[PBEsol] monoclinic Ga₂CaSiO₆ (space group C2, #5): (∂Eg/∂T)_V at T ≈ 300 K (fixed cell) = -1.044 meV/K, ε∞ (PBEsol) = 3.6, static dielectric constant (PBEsol) = 10.9, mean polar-mode phonon energy ħω from DFT-PBEsol = 67 meV
[PBEsol] trigonal Y₂CBr₂ (space group P3̄m1, #164): (∂Eg/∂T)_V at T ≈ 300 K (fixed cell) = -0.196 meV/K, ε∞ (PBEsol) = 10.9, static dielectric constant (PBEsol) = 47.7, mean polar-mode phonon energy ħω from DFT-PBEsol = 44 meV